When the gas-phase reaction [Y(NMe2)3]2 → 2 Y(NMe2)3 is calculated with a collision-limit estimate on ωB97M-V//PBE0-D3(BJ) (remark: not checked against measurements), the common logarithm of an upper bound on the high-pressure-limit rate constant in s⁻¹ at 200 °C is -8.7, the common logarithm of an upper bound on the high-pressure-limit rate constant in s⁻¹ at 300 °C is -3.8 and the common logarithm of an upper bound on the high-pressure-limit rate constant in s⁻¹ at 400 °C is -0.5.
We ran a collision-limit estimate on PBE0-D3(BJ) on the gas-phase reaction [RhCl(CO)2]2 → 2 RhCl(CO)2 (remark: not checked against measurements) and found that its common logarithm of an upper bound on the high-pressure-limit rate constant in s⁻¹ at 200 °C is -6.8, its common logarithm of an upper bound on the high-pressure-limit rate constant in s⁻¹ at 300 °C is -2.1 and its common logarithm of an upper bound on the high-pressure-limit rate constant in s⁻¹ at 400 °C is 1.2.
When the gas-phase reaction Ti(vinyl)(OMe)3 → Ti(OMe)3 + vinyl is calculated with a collision-limit estimate on PBE0-D3(BJ) (remark: not checked against measurements), the common logarithm of an upper bound on the high-pressure-limit rate constant in s⁻¹ at 200 °C is -9.5, the common logarithm of an upper bound on the high-pressure-limit rate constant in s⁻¹ at 300 °C is -4.4 and the common logarithm of an upper bound on the high-pressure-limit rate constant in s⁻¹ at 400 °C is -0.8.
We ran a collision-limit estimate on CCSD(T)//PBE0-D3(BJ) on the gas-phase reaction MnCp(CO)2(NMe3) → MnCp(CO)(NMe3) + CO (remark: not checked against measurements; a ground state's spin is unsure) and found that its common logarithm of an upper bound on the high-pressure-limit rate constant in s⁻¹ at 200 °C is 0.0.
When the gas-phase reaction CuBr2 → CuBr + Br is calculated with a collision-limit estimate on CCSD(T)//PBE0-D3(BJ) (remark: not checked against measurements; a large T1 diagnostic; the program warned about an electronic state), the common logarithm of an upper bound on the high-pressure-limit rate constant in s⁻¹ at 200 °C is -5.4, the common logarithm of an upper bound on the high-pressure-limit rate constant in s⁻¹ at 300 °C is -1.6 and the common logarithm of an upper bound on the high-pressure-limit rate constant in s⁻¹ at 400 °C is 1.0.
We ran a collision-limit estimate on CCSD(T)//PBE0-D3(BJ) on the gas-phase reaction TiF(OMe)3 → TiF(OMe)2 + OMe (remark: not checked against measurements) and found that its common logarithm of an upper bound on the high-pressure-limit rate constant in s⁻¹ at 200 °C is -25.2, its common logarithm of an upper bound on the high-pressure-limit rate constant in s⁻¹ at 300 °C is -17.4 and its common logarithm of an upper bound on the high-pressure-limit rate constant in s⁻¹ at 400 °C is -11.9.
We ran a collision-limit estimate on ωB97M-V//PBE0-D3(BJ) on the gas-phase reaction Ir(C5Me5)(CO)2 → Ir(C5Me5)(CO) + CO (remark: not checked against measurements; a ground state's spin is unsure) and found that its common logarithm of an upper bound on the high-pressure-limit rate constant in s⁻¹ at 400 °C is -1.8.
When the gas-phase reaction NbCl5(AsH3) → NbCl5 + AsH3 is calculated with a collision-limit estimate on ωB97M-V//PBE0-D3(BJ) (remark: not checked against measurements; at the collision or kT/h limit), the common logarithm of an upper bound on the high-pressure-limit rate constant in s⁻¹ at 300 °C is 13.1.
When the gas-phase reaction Cr(CO)5(PH3) → Cr(CO)4(PH3) + CO is calculated with a collision-limit estimate on CCSD(T)//PBE0-D3(BJ) (remark: not checked against measurements; the program warned about an electronic state), the common logarithm of an upper bound on the high-pressure-limit rate constant in s⁻¹ at 200 °C is -1.2, the common logarithm of an upper bound on the high-pressure-limit rate constant in s⁻¹ at 300 °C is 2.3 and the common logarithm of an upper bound on the high-pressure-limit rate constant in s⁻¹ at 400 °C is 4.7.